(21-31)-oriented MoY3O6 surface (#148) | r2SCAN+U | surface formation energy: 1.4 J/m^2
(331)-oriented RhNbSb surface (#216) | r²SCAN | surface formation energy: 1.2 J/m^2
(310)-oriented thiospinel manganese thiochromite surface | r²SCAN (remark: may be polar) | surface formation energy: 0.9 J/m^2
(411)-oriented sodium tetrathioarsenate surface (#217) | r2SCAN+rVV10 (remark: may be polar) | surface formation energy: 0.6 J/m^2
(010)-oriented Ni4ScSi surface (#65), non-spin-polarized | r²SCAN | surface formation energy: 2.1 J/m^2
(100)-oriented Cd2Ge2AsP3 surface (#5) | r²SCAN | surface formation energy: 0.8 J/m^2
(001)-oriented iron diantimonide surface (#58) | r²SCAN | surface formation energy: 0.9 J/m^2
Fe6GeB2 (C2/m), (012) surface | r²SCAN | surface formation energy: 2.1 J/m^2
(20-1)-oriented NbTi5C5 surface (#12) | r²SCAN | surface formation energy: 2.0 J/m^2
B19 AuCd (Pmma), (100) surface | r²SCAN | surface formation energy: 0.8 J/m^2
(110)-oriented TiGeO4 surface (#65) | r²SCAN | surface formation energy: 1.1 J/m^2
Mg2OsH4 (Cmcm), (110) surface | r2SCAN+rVV10 | surface formation energy: 0.8 J/m^2
Zn2Sn2AsP3 (C2), (40-1) surface | r²SCAN | surface formation energy: 0.8 J/m^2
(001)-oriented tantalum monoarsenide surface (#109) | r²SCAN | surface formation energy: 2.3 J/m^2
(111)-oriented Lu6Ge4O17 surface (#13) | r²SCAN | surface formation energy: 1.3 J/m^2
(20-1)-oriented Ga8Ni3Y3 surface (#8), non-spin-polarized | PBEsol | surface formation energy: 1.4 J/m^2
(111)-oriented ScTl2KF6 surface (#225) | r²SCAN (remark: perhaps lowered by a distortion) | surface formation energy: 0.2 J/m^2
(111)-oriented ThLa3H8 surface (#221) | r²SCAN | surface formation energy: 0.8 J/m^2
(11-22)-oriented C6O3N6 surface (#176) | r2SCAN+D4 | surface formation energy: 0.1 J/m^2
(231)-oriented Pd4Mn surface (#87) | r²SCAN | surface formation energy: 1.7 J/m^2
LaGe (Cmcm), (150) surface | r²SCAN | surface formation energy: 0.9 J/m^2
(012)-oriented AlHo4S2 surface (#63) | r2SCAN+rVV10 | surface formation energy: 1.3 J/m^2
(0001)-oriented Mn3ZnO7 surface (#148) | r²SCAN | surface formation energy: 0.4 J/m^2
(113)-oriented Mn8Ge surface (#69) | r²SCAN | surface formation energy: 1.6 J/m^2